Calculated properties

Within r2SCAN meta-GGA, vacancy-mediated Sb diffusion in RuSi (space group Pm-3m, no. 221) (starting from Sb on Ru's site and a vacancy of Ru, whose lowest pair has Sb moved to Si's site) (remark: this method missed its lab check; may not be converged with the cell's size; an upper bound) is found to have an activation energy of diffusion at a fixed vacancy concentration of 2.46 eV.
Within r2SCAN+rVV10, the band of the O-H stretch of weakly hydrogen-bonded OH bonded to Si (the highest in wavenumber of 3 such; one mode per cell) at the reacting site after the step O-H* + HfI4 → O-HfI3* + HI on (101) surface of α-cristobalite SiO2 with 4.9 Q³ silanols/nm² (1.6 nm² cell) (remark: not checked against measurements; the product may have lower forms) is found to have an infrared intensity (per cell, field normal to the surface) of 2.6 km/mol.